{"formula": "H_i point defect near the interface of a-La2O3 on a-SiO2", "case": "4.0 Å deep in the amorphous La2O3 measured from interface #1, number of bonds: 1 to O for charge +2 e, 2 to La for charge -1 e", "xc": "HSE", "remark": "one site in one model; a metastable level; the glass itself may hold the carrier; the H stays a proton, with its electrons on the stack's own atoms; a charge may be bound only by the small cell; this method missed its lab check", "vertical level above valence band of amorphous La2O3 (charge 0 to +1) [eV]": 2.97, "relaxation energy after the vertical transition (charge 0 to +1) [eV]": 1.15, "mass-weighted displacement ΔQ between the charge states (+1/0) [amu^½ Å]": 5.1}